compound  symmetry  system  method  energy relative to the unstrained cell [meV/atom]  mean in-plane stress, positive in tension [GPa]
Pb₆S₃SeTe₂  P2/m, monoclinic  +3% biaxial strain parallel to (001)  GGA-PBE  10.82  1.835